{"compound": "the gas-phase ligand exchange IrCl(CO)3 + Al(CH3)3 → Ir(CH3)(CO)3 + Al(CH3)2Cl", "method": "ωB97X-D3(BJ)", "reaction entropy ΔSr (298 K, 1 bar) [J/(mol K)]": 9.1}